Computed values

Q: What does PBE+D3(BJ) give for ZrCl4 (zirconium tetrachloride) (P2/c, monoclinic)?
A: The mean distance from Cl to its nearest neighbour is 2.409 Å.